{"formula": "bare Ir(111)", "case": "C atom (in C4H10AlO; bonded to 3 H and C; one of 2 alike) of the adsorbed product of the step AlMe2(OiPr) → AlMe(OiPr)* + Me*, coverage 0.98 per nm²", "xc": "RPBE ΔSCF on r2SCAN+rVV10 geometries", "remark": "its lab check passed, but had no case like this; the product may have lower forms", "core-level C 1s binding energy (from the Fermi level, calibrated to one measured line) [eV]": 284.25}
{"formula": "C", "sg": "Fd-3m, cubic", "case": "Ge_C-N_C associate, in its lowest form at each charge", "xc": "DD-r2SCAN", "lowest principal value of the elastic dipole (positive if it expands the crystal) (charge 0) [eV]": 25.2, "middle principal value of the elastic dipole (positive if it expands the crystal) (charge 0) [eV]": 30.0, "highest principal value of the elastic dipole (positive if it expands the crystal) (charge 0) [eV]": 53.0}
{"formula": "vacancy-compensated Ca-doped Pca2₁ Hf0.25Zr0.75O2, Ca on 6.25% of cation sites and vacancies on 3.12% of O sites", "case": "stress-free, one quasi-random Zr23Hf7Ca2O62 cell, single domain, axis 1 the long one and 3 along the polarization as counted from fluorite", "xc": "DFT-PBEsol", "remark": "not checked against measurements", "elastic constant C44 [GPa]": 76, "elastic constant C55 [GPa]": 70, "elastic constant C66 [GPa]": 100}
{"formula": "In-Ga-Zn oxide (amorphous, 2:1:2 metal atomic ratio)", "case": "Ga atom (bonded to 4 O; 3.29 Å from the defect) at an O vacancy (charge +2; the missing O was bonded to 1 In, 1 Ga and 1 Zn; nearest metals Ga at 1.9 Å, Zn at 2.0 Å, In at 2.6 Å, Ga at 3.3 Å and Ga at 3.3 Å)", "xc": "LAK on r2SCAN geometries", "remark": "such values missed their lab check; a learned potential made the glass; includes a lasting rearrangement of the glass", "quadrupole coupling C_Q of ⁷¹Ga [MHz]": 17.1}
{"formula": "O vacancy holding one H in amorphous In-Ga oxide (In:Ga = 1:5)", "xc": "HISS", "remark": "a learned potential made the glass; not checked against measurements", "standard deviation over sites of the reaction energy per H of filling the vacancy from H2 gas (charge +2 when empty and +1 when filled, Fermi level at the conduction band minimum) [eV]": 0.75}
{"formula": "fluorite CaF2", "case": "Na_Ca-Na_Ca associate, in its lowest form at each charge", "xc": "DFT-HSE06", "remark": "the supercell may bias an open shell's anisotropy; not checked against measurements", "lowest principal value of the elastic dipole (positive if it expands the crystal) (charge -1, Fermi level at the valence band top) [eV]": -0.3, "middle principal value of the elastic dipole (positive if it expands the crystal) (charge -1, Fermi level at the valence band top) [eV]": 4.4, "highest principal value of the elastic dipole (positive if it expands the crystal) (charge -1, Fermi level at the valence band top) [eV]": 4.6}
{"formula": "Q³ α-cristobalite SiO2(101) surface (4.9 SiOH nm⁻²)", "case": "band of the bend of OH bonded to Si (mixed with the Si-O stretch of OH bonded to Si; motion of the slab's own bonds; the 2nd highest in wavenumber of 3 such; one mode per cell) at the reacting site after the step Hf-O-H* + ZnEt2 → Hf-O-ZnEt* + C2H6 (earlier: HfCl4 binds at O-H and loses Cl as HCl, then H2O replaces the grafted group's Cl with OH, releasing HCl (three times)), 1.6 nm² cell", "xc": "rev-vdW-DF2", "remark": "such values missed their lab check in r2SCAN+rVV10; the product may have lower forms", "harmonic wavenumber [cm-1]": 1006}
{"formula": "wurtzite GaN", "case": "Al_Ga-Li_Ga associate, charge -1, spin 1/2, about C1 symmetry, nucleus: N with 4 Ga at 1.95 to 1.96 Å, 2.99 Å from the atom with the most spin, the lower in isotropic coupling's size of 2 such", "xc": "PBEsol on HSE06 geometries", "isotropic ¹⁴N hyperfine coupling a [MHz]": 2.74, "axial ¹⁴N hyperfine coupling b (A∥ = a + 2b) [MHz]": 2.68, "quadrupole coupling eQVzz/h of ¹⁴N [MHz]": 0.22, "net spin on the atom (in its Voronoi cell) [electrons]": 0.050}
{"formula": "the second transition state in the aqueous cleavage of the In-P bond of In(OH)2(H2O)-PH2 (a cluster model of InP) by acid hydrolysis with H3O⁺", "case": "no further explicit waters, etchant at 1 mol/L, hydrolysis; at this point: In-P breaks", "xc": "ωB97M-V/SMD//B3LYP-D4", "In-P Wiberg bond order (bond to the leaving group)": 0.10, "intrinsic atomic orbital charge on the central In [e]": 1.69, "intrinsic atomic orbital charge on the leaving P [e]": 0.07}
{"formula": "Ge4Se3S", "sg": "P-1, triclinic", "case": "K_Ge, an ordered alloy, on the 2i site with 1 S + 2 Se neighbours at a mean 2.53 Å, with the pure elements as reservoirs", "xc": "rev-vdW-DF2 with HSE06 band edges", "remark": "not checked against measurements", "formation energy with Fermi level in mid gap [eV]": -1.50, "most stable charge with Fermi level in mid gap [e]": -1}
{"formula": "H interstitial in amorphous In-Sn-O (In:Sn = 1:1)", "case": "mean over sites, Fermi level at the conduction band minimum, against ½H2", "xc": "DD-PBE0", "remark": "a learned potential made the glass; not checked against measurements", "formation energy (charge +1) [eV]": -1.00, "formation energy (charge -1, counting only the hydride at -1) [eV]": 1.41}
{"formula": "In-Ga-Zn oxide (amorphous, 2:3:1 metal atomic ratio)", "case": "O atom (bonded to 2 Ga and 1 Zn; 3.17 Å from the defect) at an O vacancy with one H 4.2 Å away (charge -1; as H on metal; the missing O was bonded to 2 In and 2 Ga; the metals nearest to the vacant site are In at 1.6 Å, Zn at 1.8 Å, Ga at 1.9 Å, Ga at 3.1 Å and Ga at 3.6 Å)", "xc": "DFT-r2SCAN", "remark": "not checked against measurements; a learned potential made the glass; it may ionize in a larger cell; metals trap two of the electrons, and in HSE06 such forms are almost never as stable as charge +1; without the cell's charged background, about 0.2 eV higher per unit of positive charge; with the core hole its sign may differ", "initial-state O 1s binding-energy shift (relative to its element's mean in the defect-free film) [eV]": -0.21, "initial-state O 1s binding-energy shift (relative to the same atom without the defect) [eV]": -0.23}
{"formula": "amorphous In-Ga-Zn oxide (In:Ga:Zn = 1:4:1)", "case": "O atom (bonded to 1 Ga and 2 Zn; 1.68 Å from the defect) at interstitial H (charge -1; as a hydroxyl; nearest metals Ga at 2.4 Å, Zn at 2.5 Å, Ga at 2.8 Å, In at 2.8 Å and Zn at 3.0 Å)", "xc": "HSE06 on r2SCAN geometries", "remark": "such values missed their lab check; a learned potential made the glass; metals trap two of the electrons, and in HSE06 such forms are almost never as stable as charge +1", "quadrupole coupling C_Q of ¹⁷O [MHz]": -2.65}
{"formula": "N_Si with additional H near the SiO2/Si(001) interface of model 3", "case": "0.8 Å into the amorphous SiO2 from interface 1", "xc": "HISS", "remark": "one site in one model; includes a wider rearrangement of the stack; its rebonding leaves an atom further out short of a bond; the passivant doesn't stay bonded at the defect; its depth differs with its charge; not checked against measurements", "binding energy (positive if bound) relative to a free H atom (charge +1 before and after) [eV]": 1.07}
{"formula": "reaction H2* → 2 H* on Ru(10-15) precovered with 3.0 tmm per nm²", "case": "1.35 nm² cell, tmm: trimethylenemethane", "xc": "RPBE//rev-vdW-DF2", "remark": "not checked against measurements; the search may have missed a lower arrangement of the layer", "reaction energy (each species adsorbed separately) [eV]": -0.59}
{"formula": "4H-SiC", "case": "substitutional gallium on the silicon site complexed with substitutional vanadium on the silicon site, in its lowest form at each charge", "xc": "DFT-HSE06", "remark": "not checked against measurements", "lowest principal value of the elastic dipole (positive if it expands the crystal) (charge -1, Fermi level at the valence band top) [eV]": 9.9, "middle principal value of the elastic dipole (positive if it expands the crystal) (charge -1, Fermi level at the valence band top) [eV]": 11.5, "highest principal value of the elastic dipole (positive if it expands the crystal) (charge -1, Fermi level at the valence band top) [eV]": 14.7}
{"formula": "molybdenum impurity at the CSL Σ9 (221)[1-10] symmetric tilt boundary in fcc rhodium", "case": "most stable site, one solute atom per 0.87 nm²", "xc": "DFT-r2SCAN", "shortest Mo-Rh distance from the solute [Å]": 2.62, "Bader charge of the Mo solute [e]": 1.10, "Voronoi volume of the Mo solute [Å³]": 13.5}
{"formula": "gas-phase dissociative ionization e⁻ + Hf(NH2)3(NMe2) → Hf(NH2)3⁺ + NMe2 + 2 e⁻", "xc": "CCSD(T)//ωB97X-D3(BJ)", "remark": "not checked against measurements", "thermochemical threshold energy at 0 K [eV]": 9.94}
{"formula": "In-Ga-Zn oxide (amorphous, 1:2:1 metal atomic ratio)", "case": "Zn atom (with a share of the trapped electrons; neighbours O at 2.00, 2.06 and 2.16 Å; nearest metal Zn at 2.53 Å; 6.23 Å from the defect) at interstitial H (charge -1; as a hydroxyl; nearest metals Ga at 2.5 Å, In at 2.7 Å, In at 3.0 Å, Ga at 3.1 Å and Zn at 3.1 Å)", "xc": "r2SCAN ΔSCF", "remark": "not checked against measurements; a learned potential made the glass; it may ionize in a larger cell; metals trap two of the electrons, and in HSE06 such forms are almost never as stable as charge +1; without the cell's charged background, about 0.2 eV higher per unit of positive charge", "core-level Zn 2p binding-energy shift (relative to its element's mean in the defect-free film) [eV]": -0.44}
{"formula": "amorphous InGaZnO4", "case": "O atom (neighbours Ga at 1.91 Å (which has 5 O), Zn at 2.01 Å (4 O), In at 2.18 Å (6 O); 2.69 Å from the defect) at an O vacancy with one H 2.7 Å away (charge 0; as H on metal; the missing O was bonded to 1 In, 1 Ga and 1 Zn; the metals nearest to the vacant site are In at 2.0 Å, Zn at 2.1 Å, Zn at 2.3 Å, Zn at 3.1 Å and In at 3.2 Å)", "xc": "HSE06 on r2SCAN geometries", "remark": "a learned potential made the glass; the structure isn't a minimum in HSE06; it may ionize in a larger cell; this form is never the stable one in HSE06", "net s spin on the atom (in its PAW sphere) [electrons]": 0.011, "net p spin on the atom (in its PAW sphere) [electrons]": 0.039}
{"formula": "uncoated NiAl(110) substrate", "case": "ordered monolayer of the phosphonic acid C7H9O3P (R-PO(OH)2 → RPO3H* + ½ H2, R = benzyl), 3.46 molecules per nm², 2 per cell", "xc": "rev-vdW-DF2", "remark": "this kind of calculation missed its lab check; such changes were mostly too negative", "change in work function on coating [eV]": -1.45}
{"formula": "rutile GeO2", "sg": "P42/mnm, tetragonal", "case": "B_i, charge +3", "xc": "r2SCAN + T-matrix", "remark": "not checked against measurements; the defect's scattering is probably a little low; a charged defect's resonance can depend on the cell's size", "lowest resonant phonon-scattering frequency (sharp or broad, from the scattering phase shifts) [THz]": 6.3}
{"formula": "monoclinic ZrO2", "sg": "P21/c, monoclinic", "case": "Cl_O-Sc_Zr associate, charge -1, spin 1/2, on the O site with 3 Zr at a mean 2.09 Å, about C1 symmetry, nucleus: Zr with 7 O at 2.07 to 2.28 Å, 3.14 Å from the atom with the most spin", "xc": "DD-PBE0 on HSE06 geometries", "net spin on the atom (in its Voronoi cell) [electrons]": 0.176}
{"formula": "amorphous Ga-Zn oxide (Ga:Zn = 5:1)", "case": "random atom, defect-free", "xc": "r2SCAN ΔSCF", "remark": "not checked against measurements; a learned potential made the glass", "core-level Ga 2p binding-energy shift (relative to its element's mean in the defect-free film, mean over 16 sites) [eV]": -0.07, "core-level Ga 2p binding-energy shift (relative to its element's mean in the defect-free film, lowest of 16 sites) [eV]": -0.41, "core-level Ga 2p binding-energy shift (relative to its element's mean in the defect-free film, highest of 16 sites) [eV]": 0.42, "scatter (1σ) of the core-level Ga 2p binding-energy shift (over 16 sites) [eV]": 0.24, "core-level Ga 2p binding-energy shift (relative to its element's mean in the defect-free film, mean over the 6 sites where it's bonded to 4 O) [eV]": 0.00, "core-level Ga 2p binding-energy shift (relative to its element's mean in the defect-free film, mean over the 10 sites where it's bonded to 5 O) [eV]": -0.11}
{"formula": "As vacancy near the interface of pseudomorphic In0.5Ga0.5As on InP(001)", "case": "9.6 Å into the In0.5Ga0.5As from interface 2, at a site bonded to 2 Ga + 2 In, Fermi level at the VBM of In0.5Ga0.5As, against grey As", "xc": "DFT-r2SCAN", "remark": "one site in one model; the defect moves or rebonds away from this site; not converged with the cell's size; not checked against measurements", "formation energy (charge -3) [eV]": 4.83}
{"formula": "hexagonal La2O3", "sg": "P-3m1", "case": "Si on La's site, net spin 0 μB at charge +1 and 1 μB at charge 0", "xc": "DD-r2SCAN", "remark": "one charge is never the lowest (negative U); depends on the cell's size; from an extrapolated curve; such values missed their lab check", "relaxation energy (charge 0, from the geometry of charge +1) [eV]": 0.98, "Huang Rhys factor (charge 0, from the geometry of charge +1)": 31}
{"formula": "the reaction CHC* → CH* + C* on Mo/Si-terminated tetragonal MoSi2(110)", "xc": "harmonic transition-state theory on optB88-vdW//rev-vdW-DF2", "remark": "the same calculation in rev-vdW-DF2 missed its lab check on barriers", "log10 of the forward rate constant in s⁻¹ (200 °C)": 1.0, "log10 of the forward rate constant in s⁻¹ (300 °C)": 3.1, "log10 of the forward rate constant in s⁻¹ (400 °C)": 4.6, "log10 of the backward rate constant in s⁻¹ (300 °C, per site at unit coverages)": -6.0}
{"formula": "InP", "sg": "F-43m, cubic", "case": "N_P at the P core of the 30° Shockley partial dislocation, Burgers vector 1/6⟨112⟩, line along ⟨110⟩, glide plane (111), core structure: glide set, with its core atoms paired along the line, one defect per 16.7 Å of line", "xc": "DFT-r2SCAN", "remark": "this method missed its lab check in Si", "binding energy to the dislocation (positive if they attract, charge 0) [eV]": 0.49}
{"formula": "Wulff-shaped particle of tetragonal (P42/nmc) HfO2", "case": "with water at a chemical potential of -1.0 eV from a free molecule's energy at 0 K, from bulk and surface energies alone", "xc": "one-shot HSE06 on r2SCAN+rVV10 orbitals and geometries", "remark": "the same calculation in r2SCAN+rVV10 missed its lab check; rough under about 2 nm", "equivalent sphere diameter below which it is more stable than the monoclinic (P21/c) phase (at that phase's density) [nm]": 0.73}
{"formula": "interstitial H near the interface of Al2O3 on cation-terminated In0.5Ga0.5As(001)", "case": "7.3 Å into the In0.5Ga0.5As from interface 1, the upper cation-terminated (001) face of In0.5Ga0.5As against Al2O3, bonded to 1 As at charge +1, bonded to 1 Ga at charge -1", "xc": "HISS", "remark": "one site in one model; a metastable level in HSE06; the same calculation in HSE06 missed its lab check", "transition level above valence band of In0.5Ga0.5As (0/-1) [eV]": 0.67}
{"formula": "wurtzite ZnO", "sg": "P63mc", "case": "Rh on Zn's site, neutral, 3 unpaired electrons, averaged over directions", "xc": "PBEsol (partly with r2SCAN force constants) + T-matrix and Boltzmann transport", "remark": "the same calculation in r2SCAN missed its lab check; leaves out scattering by the defect's spin or reorientation", "lattice thermal conductivity at 300 K (1e17 defects/cm³) [W/(m K)]": 46.3, "lattice thermal conductivity at 300 K (1e18 defects/cm³) [W/(m K)]": 45.5, "lattice thermal conductivity at 300 K (1e19 defects/cm³) [W/(m K)]": 41.1, "lattice thermal conductivity at 300 K (1e20 defects/cm³) [W/(m K)]": 28.5, "lattice thermal conductivity at 300 K (1e21 defects/cm³) [W/(m K)]": 12.0}
{"formula": "Ca5Ti4O13", "sg": "Cmc21", "xc": "DFT-PBEsol", "remark": "the same calculation in r2SCAN+rVV10 missed its lab check; a very soft mode makes the permittivity uncertain along one axis; functionals disagree over twofold along one direction; the cell is polar, so this may be a frozen ferroelectric's response", "static dielectric constant (at 0 K)": 305.0}